{"compound": "Ba2TaN3", "space_group": "No. 15", "method": "HSE06", "calculated smallest direct band-gap energy Eg,dir [eV]": 3.01}